Computed values

We ran HSE06 on r2SCAN geometries on an O atom (bonded to 1 In, 1 Ga and 1 Zn; 3.92 Å from the defect) at interstitial H (charge +1; as a hydroxyl; nearest metals Ga at 2.5 Å, Ga at 2.7 Å, In at 2.8 Å, Ga at 3.3 Å and Ga at 3.9 Å) in amorphous InGaZnO4 of low density (4.75 g/cm³) (remark: such values missed their lab check; a learned potential made the glass; includes a lasting rearrangement of the glass) and found that its electric quadrupole coupling constant C_Q of the O-17 nucleus is 6.60 MHz.